First-principles data

compound	space group	functional	lowest optical phonon at the zone centre (negative if imaginary) [cm⁻¹]
ordered CuAl0.5Ga0.5S2	I-4	LDA	87.41